DFT results

Formula & System & Method & Remark & ΔE$_{bulk}$ of the parent phase relative to the m-phase (P21/c) [meV per cation] \\
\hline
freestanding (001)-oriented Hf$_{0.5}$Zr$_{0.5}$O$_{2}$ thin film 6 cation layers thick, cut from the ferroelectric orthorhombic Pca2_1 phase & polar axis c, Hf and Zr in alternate planes, 1×2 cell, with 3 × (F⁻ added on the positive face and O replaced by F on the negative face) per 53 Å² cell & r2SCAN on r2SCAN+rVV10 geometries & not checked against measurements & 55.3 \\